Calculated properties

With r²SCAN+rVV10, we obtain for BaCl₂(001) [Pnma] with a CaMg₂Sb₂(0001) [P3̄m1] overlayer a work of separation per unit area of 0.77 J/m², a shortest distance across the interface of 2.48 angstrom and a potential step due to the interface dipole of 1.02 eV.
Calculations on cadmium substituted for gallium or indium at the interface between In₀.₅Ga₀.₅P and the GaAs(001) substrate (1.56×10¹⁴ cm⁻²) with HSE06 yield a ΔE (substituting for Ga in bulk GaAs, relative to the main interface site) of 0.10 eV, a relative energy (Ga site in the 2nd atomic layer of GaAs vs. main interface site) of 0.04 eV, a site energy w.r.t. the main interface site (substituting for Ga, 1st In₀.₅Ga₀.₅P atomic layer) of 0.00 eV and a ΔE (substituting for Ga in bulk In₀.₅Ga₀.₅P, relative to the main interface site) of 0.20 eV.
With r²SCAN+rVV10, we obtain for SrGd₂O₄(100) [Pnma] with an InGaO₃(101̄0) [P6₃/mmc] overlayer a work of separation per unit area of 2.36 J/m², a shortest distance across the interface of 1.91 angstrom and a potential step due to the interface dipole of 1.90 eV.
Calculations on AlSb(110) [F4̄3m] with a CuAl(112̄) [C2/m] overlayer with r²SCAN+rVV10 (remark: this method failed a lab check: work of separation) yield a work of separation per unit area of 1.41 J/m².
With r²SCAN, we obtain for a Pt₂Si/N-terminated diamond(100) Schottky contact an areal energy density of the interface of 3.91 J/m².
With r²SCAN+rVV10, we obtain for Mg(0001) on Ti-ended aluminium diboride-structured TiB₂(0001) an interface separation energy of 2.74 J/m², an adhesion work (no more than twice the surface energy of the metal) of 1.33 J/m², a θc of 0 deg and an interfacial separation of 2.59 angstrom.
With a dielectric-dependent hybrid with spin–orbit coupling, we obtain for the Sr₀.₅Ca₀.₅HfO₃/LaAl₀.₂₅Sc₀.₇₅O₃ heterojunction, coherently strained to (001)-oriented Sr₀.₅Ca₀.₅HfO₃ a valence-band edge of Sr₀.₅Ca₀.₅HfO₃ above that of LaAl₀.₂₅Sc₀.₇₅O₃ of -0.470 eV, a calculated energy gap of Sr₀.₅Ca₀.₅HfO₃ of 6.492 eV and a calculated energy gap of LaAl₀.₂₅Sc₀.₇₅O₃ of 6.241 eV.
Calculations on the In₀.₉₃₇₅Al₀.₀₆₂₅As/InAs₀.₃₇₅P₀.₆₂₅ heterojunction, coherently strained to (001)-oriented GaSb with HSE06 with spin–orbit coupling yield a conduction-band edge of InAs₀.₃₇₅P₀.₆₂₅ above that of In₀.₉₃₇₅Al₀.₀₆₂₅As of 0.210 eV, a valence-band edge of In₀.₉₃₇₅Al₀.₀₆₂₅As above that of InAs₀.₃₇₅P₀.₆₂₅ of 0.115 eV, a calculated energy gap of In₀.₉₃₇₅Al₀.₀₆₂₅As of 0.359 eV and a calculated energy gap of InAs₀.₃₇₅P₀.₆₂₅ of 0.684 eV.
Calculations on the amorphous Al₀.₉Y₀.₁O₀.₉₁N₀.₃₉/4H-SiC interface with r²SCAN with hybrid band edges (remark: a learned potential made the glass; this method failed a lab check: barrier for electrons) yield a conduction band offset (CBO, Al₀.₉Y₀.₁O₀.₉₁N₀.₃₉ relative to 4H-SiC) of 0.57 eV.
With r²SCAN, we obtain for C in place of Ge or Si at the interface of PtSi(110) on Si0.5Ge0.5(111) (1.25×10¹⁴ per cm²) (remark: another sort of site lies lower; an idealized interface; this method failed its lab check) a ΔE (substituting for Pt in bulk PtSi, relative to the main interface site) of 1.52 eV and a ΔE (substituting for Si in bulk PtSi, relative to the main interface site) of 3.83 eV.
With r²SCAN with HSE06 band edges, we obtain for a Ga/3C-SiC(100) Schottky contact (remark: this method failed its lab check) a Schottky barrier to the conduction band of 0.17 eV and a Schottky barrier to the valence band of 2.05 eV.
With r²SCAN+rVV10, we obtain for CuPd(110) on zircon-structured YVO₄(110) (remark: this method failed a lab check: a work of adhesion's change between two substrates) an interface separation energy of 0.83 J/m², an adhesion work (no more than twice the surface energy of the metal) of 0.83 J/m² and a θc of 125 deg.
Calculations on the InGaP₂(001) [P4̄m2] [zincblende (100)]/SrO(100) [Fm3̄m] heterojunction with r²SCAN+rVV10 with HSE06 band edges yield a valence-band edge of InGaP₂ above that of SrO of 2.07 eV and a conduction-band edge of InGaP₂ above that of SrO of -0.92 eV.
With a dielectric-dependent hybrid with spin–orbit coupling, we obtain for the PbHf₀.₂₅Ti₀.₇₅O₃/PbZr₀.₂₅Ti₀.₇₅O₃ heterojunction, coherently strained to (001)-oriented PrScO₃ a valence-band edge of PbHf₀.₂₅Ti₀.₇₅O₃ above that of PbZr₀.₂₅Ti₀.₇₅O₃ of 0.008 eV, a calculated energy gap of PbHf₀.₂₅Ti₀.₇₅O₃ of 2.483 eV and a calculated energy gap of PbZr₀.₂₅Ti₀.₇₅O₃ of 2.485 eV.
Calculations on P-1 HfZrO4(001) [baddeleyite (001)] on P4/nmm SnO(001) with r²SCAN+rVV10 yield a work of separation per unit area of 0.78 J/m², a shortest distance across the interface of 3.03 angstrom and a potential step due to the interface dipole of 0.69 eV.
With r²SCAN with HSE06 band edges, we obtain for a Zr₃Ga₂/Si(100) Schottky contact (remark: this method failed its lab check) a Schottky barrier to the conduction band of 0.12 eV and a Schottky barrier to the valence band of 1.00 eV.
Calculations on PdGe on AlGaN2(0001) with r²SCAN yield an areal energy density of the interface of 1.57 J/m².
Calculations on Ru3Pd on amorphous Al2O3 with r²SCAN with HSE06 band edges (remark: a learned potential made the glass; doubtful) yield a Schottky barrier to the valence band of 3.686 eV.
Calculations on largely disordered Tl3Hf on amorphous ZrO2 with r²SCAN with HSE06 band edges (remark: a learned potential made the glass; doubtful) yield a Schottky barrier to the valence band of 4.259 eV.
With r²SCAN with HSE06 band edges, we obtain for Y on AlSb(001) (remark: this method failed a lab check: a barrier's change between two contacts on one III–V crystal; this method failed a lab check: a barrier's change between two nitrides or other such compounds on Si or Ge) a Schottky barrier to the conduction band of 0.63 eV and a Schottky barrier to the valence band of 0.94 eV.
Calculations on P substituting for Ge or Si at the PtSi(110)/Si₀.₅Ge₀.₅(111) interface (0.63×10¹⁴ cm⁻²) with r²SCAN (remark: the reference site may not be converged; an idealized interface; this method failed its lab check) yield a segregation energy E_seg from the Si₀.₅Ge₀.₅ interior of -0.97 eV and a segregation energy E_seg from the PtSi interior of -1.90 eV.
Calculations on the In₀.₁₈₇₅Al₀.₈₁₂₅P/Al₀.₅₆₂₅Ga₀.₄₃₇₅As heterojunction, coherently strained to (001)-oriented GaAs with HSE06 with spin–orbit coupling yield a conduction-band edge of Al₀.₅₆₂₅Ga₀.₄₃₇₅As above that of In₀.₁₈₇₅Al₀.₈₁₂₅P of 0.478 eV, a valence-band edge of In₀.₁₈₇₅Al₀.₈₁₂₅P above that of Al₀.₅₆₂₅Ga₀.₄₃₇₅As of -0.560 eV, a calculated energy gap of In₀.₁₈₇₅Al₀.₈₁₂₅P of 2.039 eV and a calculated energy gap of Al₀.₅₆₂₅Ga₀.₄₃₇₅As of 1.956 eV.
With r²SCAN+rVV10 with HSE06 band edges, we obtain for P63/mmc CrSb(0001) on I-42d AgGaTe2(110) (remark: this method failed a lab check: a barrier's change between two metals on one substrate) a Schottky barrier to the conduction band of 0.60 eV and a Schottky barrier to the valence band of 0.45 eV.
Calculations on SrZrO₃(100) [Pm3̄m] with an Ag₂BaS₂(101̄1) [P3̄m1] overlayer with r²SCAN+rVV10 yield a work of separation per unit area of 1.33 J/m², a shortest distance across the interface of 2.64 angstrom and a potential step due to the interface dipole of 0.55 eV.
Calculations on P-4m2 InGaAs2(100) [zincblende (110)] on F-43m GaAs(110) with HSE06 (remark: not checked against measurements) yield a valence-band edge of InGaAs₂ above that of GaAs of 0.16 eV and a conduction-band edge of InGaAs₂ above that of GaAs of -0.59 eV.
Calculations on the amorphous Si₀.₈Ta₀.₂O₁.₂₈N₀.₅₅/GaN interface with r²SCAN with hybrid band edges (remark: a learned potential made the glass; this method failed a lab check: barrier for electrons) yield a conduction band offset (CBO, Si₀.₈Ta₀.₂O₁.₂₈N₀.₅₅ relative to GaN) of 1.93 eV.
With r²SCAN+rVV10, we obtain for MgCN₂(011̄2) [R3̄m] with a RbAlF₄(001) [P4/mbm] overlayer a work of separation per unit area of 0.17 J/m², a shortest distance across the interface of 3.25 angstrom and a potential step due to the interface dipole of 0.17 eV.
With r²SCAN+rVV10, we obtain for TaB(010) [Cmcm] with a TiSe(101̄0) [P6₃/mmc] overlayer a work of separation per unit area of 2.73 J/m², a shortest distance across the interface of 2.50 angstrom and a contact potential difference (CPD) of -0.48 eV.
With r²SCAN, we obtain for interfacial antimony impurity on silicon lattice sites, PdSi(001) on Si(111) (1.3×10¹⁴ cm⁻²) (remark: an idealized interface; this method failed its lab check) an E(Si site, interior of Si) − E(main interface site) of 0.96 eV, an energy for Si-site substitution in the sixth atomic plane of Si with respect to the main interfacial site of 0.83 eV, an E_rel (substitutional, Si atomic layer 3, main interface site = 0) of 0.51 eV, a site energy w.r.t. the main interface site (substitutional, 1st Si atomic layer) of 0.31 eV, a site energy w.r.t. the main interface site (substituting for Si, 1st PdSi atomic layer) of 0.00 eV and a ΔE vs. main interface site (Si site, PdSi atomic layer 4) of 0.19 eV.
Calculations on Ba₄Ta₂O₉(0001) [P6₃/m] with a SiGe(110) [F4̄3m] overlayer with r²SCAN+rVV10 yield a work of separation per unit area of 0.96 J/m², a shortest distance across the interface of 1.89 angstrom and a potential step due to the interface dipole of 3.97 eV.
Calculations on I4/mmm MoSi2(001) on I41/a ZrGeO4(001) with r²SCAN+rVV10 (remark: this method failed a lab check: work of separation) yield a work of separation per unit area of 1.87 J/m².
Calculations on Cs₂TeBr₆(100) [Fm3̄m] with a ZnAl₂Se₄(100) [I4̄] overlayer with r²SCAN+rVV10 yield a work of separation per unit area of 0.10 J/m², a shortest distance across the interface of 3.62 angstrom and a potential step due to the interface dipole of 0.09 eV.